Within HSE06, Hf2Nb7C6 (P1) is found to have a theoretical bandgap of 0.00 eV.